DFT results

At the transition-state theory on RPBE with r²SCAN+rVV10's prefactor level, the isolated Ni adatom on Cu(111) at an A step (square microfacet) (remark: the same calculation in r2SCAN+rVV10 missed its lab check on barriers; the prefactor is assumed, and may be tenfold off) shows a k_ex,down per path (T = 25 °C) of 1.3e+08 s⁻¹, a k_ex,down per path (T = 100 °C) of 9e+08 s⁻¹, a k_ex,down per path (T = 250 °C) of 8.3e+09 s⁻¹ and a k_ex,down per path (T = 400 °C) of 2.9e+10 s⁻¹.
At the transition-state theory on PBEsol with r²SCAN+rVV10's prefactor level, a single nickel adatom at a close-packed step of Au(100) (remark: the same calculation in r2SCAN+rVV10 missed its lab check on barriers; the prefactor is assumed, and may be tenfold off) shows a k_ex,down per path (T = 25 °C) of 8.8e+06 s⁻¹, a k_ex,down per path (T = 100 °C) of 1.2e+08 s⁻¹, a k_ex,down per path (T = 250 °C) of 2.5e+09 s⁻¹ and a k_ex,down per path (T = 400 °C) of 1.3e+10 s⁻¹.
According to transition-state theory on RPBE with PBEsol's prefactor, a single molybdenum adatom at a close-packed step of V(110) (remark: the same calculation in r2SCAN+rVV10 missed its lab check on barriers; the adatom is metastable, as it's lower once it enters or rearranges the surface; the prefactor is assumed, and may be tenfold off; only a scale, as the barrier is under 3 kT) has a k_ex,down per path (T = 100 °C) of 1e+11 s⁻¹, a k_ex,down per path (T = 250 °C) of 2.4e+11 s⁻¹ and a k_ex,down per path (T = 400 °C) of 3.8e+11 s⁻¹.
According to transition-state theory on RPBE with r²SCAN+rVV10's prefactor, a single titanium adatom at a close-packed step of W(110) (remark: the same calculation in r2SCAN+rVV10 missed its lab check on barriers; the prefactor is assumed, and may be tenfold off) has a k_ex,down per path (T = 25 °C) of 5.7e-15 s⁻¹, a k_ex,down per path (T = 100 °C) of 1.4e-09 s⁻¹, a k_ex,down per path (T = 250 °C) of 0.0018 s⁻¹ and a k_ex,down per path (T = 400 °C) of 4.5 s⁻¹.
At the transition-state theory on PBEsol with r²SCAN+rVV10's prefactor level, the isolated W adatom on Re(0001) at an A step (square microfacet) (remark: the same calculation in r2SCAN+rVV10 missed its lab check on barriers; the prefactor is assumed, and may be tenfold off) shows a k_ex,down per path (T = 25 °C) of 7.6 s⁻¹, a k_ex,down per path (T = 100 °C) of 1600 s⁻¹, a k_ex,down per path (T = 250 °C) of 680000 s⁻¹ and a k_ex,down per path (T = 400 °C) of 2e+07 s⁻¹.
According to transition-state theory on PBEsol, the isolated Al adatom on Rh(111) at an A step (square microfacet) (remark: the same calculation in r2SCAN+rVV10 missed its lab check on barriers; the prefactor is assumed, and may be tenfold off) has a k_ex,down per path (T = 25 °C) of 68000 s⁻¹, a k_ex,down per path (T = 100 °C) of 2.5e+06 s⁻¹, a k_ex,down per path (T = 250 °C) of 1.5e+08 s⁻¹ and a k_ex,down per path (T = 400 °C) of 1.4e+09 s⁻¹.
At the transition-state theory on RPBE with PBEsol's prefactor level, one adsorbed iron atom at a step with a triangular microfacet (B type) on the (111) surface of platinum (remark: the same calculation in r2SCAN+rVV10 missed its lab check on barriers; the prefactor is assumed, and may be tenfold off) shows a k_ex,down per path (T = 25 °C) of 660000 s⁻¹, a k_ex,down per path (T = 100 °C) of 1.5e+07 s⁻¹, a k_ex,down per path (T = 250 °C) of 5e+08 s⁻¹ and a k_ex,down per path (T = 400 °C) of 3.6e+09 s⁻¹.
At the transition-state theory on r²SCAN+rVV10 with PBEsol's prefactor level, a single Co adatom at an A step (with a square microfacet) of Pd(111) (remark: this method missed its lab check on barriers; the adatom is metastable, as it's lower once it enters or rearranges the surface; the slab's magnetism may be an artefact; the prefactor is assumed, and may be tenfold off; only a scale, as the barrier is under 3 kT) shows a k_ex,down per path (T = 400 °C) of 1.9e+11 s⁻¹.